DFT results

Within r2SCAN+U, CaMnTi2O6 in R3 is found to have a formation energy of -3.1 eV/atom.
Within r2SCAN+rVV10, RhSiS3 in #148 is found to have a formation energy of -0.6 eV/atom.
ordered Sc2Se2.5S0.5 in #12 was studied in r²SCAN, where its formation energy equals -1.9 eV/atom.
O3-LiMoO2 was studied in r²SCAN, where its formation energy equals -2.0 eV/atom.